When outward transport of sulfur atoms at the Al₃Ta (110) facet terminated by aluminum (1.4 S per nm², outward diffusion, most stable site at 2.15–5 Å depth to most stable site on the surface) is calculated with r2SCAN+rVV10 on rescaled rev-vdW-DF2 geometries (remark: not checked against measurements; metastable, as a structure with a displaced host atom lies over 1 eV lower; the saddle leads to a state with a displaced host atom; not the effective barrier, as the route passes a lower minimum that would trap the atom), the energy of the saddle point relative to the starting site, without zero-point energy is 0.83 eV.